Computed values

We ran DFT (r2SCAN) on MoW2Al6 [C222] (at 6 GPa) and found that its V/N is 14.7 Å^3/atom. When 2H-WS2 [P63/mmc] is calculated with rev-vdW-DF2, the bulk elastic modulus is 60 GPa. Experiment gives WS2 (P63/mmc) a bulk modulus of 61 GPa. When La2Ni3 [Cmce] is calculated with DFT-PBEsol, the calculated energy band gap is 0.00 eV. We ran vdW-DF3-opt2 on AgBiTe2 [R-3m, No. 166] (initial symmetry R-3m) (remark: doubtful: it includes the strain energy of another functional's geometry) and found that its enthalpy of formation is -0.13 eV per atom. When tetragonal SrWO4 is calculated with hybrid DFT (HSE06), the calculated Eg (direct) is 5.952 eV. When BaRu2SbP [I4mm] (on the lattice of BaRu2AsP) is calculated with PET-OMAD-S (machine-learned potential), the C44 is 55.35 GPa, the polycrystalline Poisson's ratio ν (Hill average) is 0.311, the polycrystalline longitudinal elastic wave velocity vl is 4.460 km s⁻¹, the transverse sound velocity vt of the polycrystalline aggregate is 2.335 km s⁻¹ and the Debye temperature (elastic) is 286.5 K. We ran hybrid DFT (HSE06) on Cu2MoO4 [Fd-3m, No. 227] and found that its calculated Eg (direct) is 2.543 eV. When MgBeZn2Se4 [I-42m, No. 121] is calculated with MACE-MPA-0 (machine-learned potential), the V/N is 22.8 Å^3/atom. When BaLaTi2C5 [P4/mmm, No. 123] is calculated with DFT (LDA) (remark: doubtful: it includes the strain energy of another functional's geometry), the enthalpy of formation is 0.51 eV per atom. When InGa3P2As2 [Cm, No. 8] is calculated with PBEsol+D3(BJ) (remark: doubtful: it includes the strain energy of another functional's geometry), the enthalpy of formation is -0.26 eV per atom. When LaMnSbO6 [P312] is calculated with PBEsol+U, the calculated energy band gap is 2.10 eV. We ran SG4 on WNiAl [Cmmm, No. 65] and found that its DOS within ~0.2 eV of EF is 0.628 states/eV per atom.